When RuO4 adsorbed on a full inhibitor layer of pivalic acid (bound by tBuCOOH → C5H9O2* + ½ H2; 3.8 per nm²), less one molecule per cell, on clean Ru(0001) (1.57 nm² cell) is calculated with transition-state theory on rev-vdW-DF2//r²SCAN+rVV10 (remark: not checked against measurements; the inhibitors move aside, over an unknown barrier; with estimated vibrations), the Arrhenius E_a for molecular desorption at 250 °C is 4.01 eV, the log10 of the rate constant for non-dissociative desorption in s⁻¹ at 150 °C is -30.0, the log10 of the rate constant for non-dissociative desorption in s⁻¹ at 250 °C is -20.9 and the log10 of the rate constant for non-dissociative desorption in s⁻¹ at 350 °C is -14.7.
We ran B2GP-PLYP-D3(BJ)//ωB97X-D3(BJ) on the gas-phase dissociative electron attachment e⁻ + InMe(NH2)2 → InMe(NH2)⁻ + NH2 (remark: not checked against measurements; a structure keeps a stray imaginary mode) and found that its thermochemical threshold at 0 K is 1.62 eV.